First-principles data

YNiP (space group P-6m2)
functional: r2SCAN meta-GGA
450 nm reflectance: 26 %
550 nm reflectance: 41 %
633 nm reflectance: 56 %
650 nm reflectance: 57 %

orthorhombic CaGaGe (space group No. 62)
functional: r2SCAN meta-GGA
450 nm reflectance: 54 %
550 nm reflectance: 51 %
633 nm reflectance: 51 %
650 nm reflectance: 50 %

trigonal As2CPTi4 (space group No. 164)
functional: r2SCAN meta-GGA
450 nm reflectance: 45 %
550 nm reflectance: 49 %
633 nm reflectance: 53 %
650 nm reflectance: 54 %

tetragonal Rh4RuZr5 (space group No. 123)
functional: r2SCAN meta-GGA
450 nm reflectance: 39 %
550 nm reflectance: 40 %
633 nm reflectance: 48 %
650 nm reflectance: 49 %

rhombohedral Nb3RuV8 (space group No. 160)
functional: r2SCAN meta-GGA
450 nm reflectance: 57 %
550 nm reflectance: 62 %
633 nm reflectance: 64 %
650 nm reflectance: 64 %

tetragonal Al2Cu3PdTi2 (space group No. 115)
functional: r2SCAN meta-GGA
450 nm reflectance: 39 %
550 nm reflectance: 40 %
633 nm reflectance: 44 %
650 nm reflectance: 45 %

Pt3GeBi5 (space group P31m)
functional: r2SCAN+rVV10
450 nm reflectance: 63 %
550 nm reflectance: 64 %
633 nm reflectance: 60 %
650 nm reflectance: 60 %

tetragonal Ga4Ir3RhSr2 (space group No. 115)
functional: r2SCAN meta-GGA
450 nm reflectance: 57 %
550 nm reflectance: 59 %
633 nm reflectance: 60 %
650 nm reflectance: 60 %